Calculated properties

Calculations on an O atom (neighbours Ga at 1.83 Å (which has 4 O), In at 2.11 Å (6 O), In at 2.18 Å (5 O)) in InGaZnO4 with an amorphous structure (pristine structure from quench run 8, 1 eV line broadening, absolute energy scale set by the measured peak of ZnO) with r²SCAN with a full core hole (remark: not checked against measurements; a learned potential made the glass) yield an O K-edge absorption intensity at the top of peak 1 of 2 (as a cross section) of 0.91 Mb and an O K-edge XANES peak height (absolute cross section, 2nd of 2 peaks) of 0.94 Mb.